{"formula": "Sn in Si(001) exposed to F at Δμ_F = −0.1 eV", "xc": "VASP (PBE)", "clearing potential [eV]": -0.626, "mean surface stress [N/m]": 0.238, "distance to a phase boundary [eV]": 0.020, "segregation energy [eV]": -0.0948}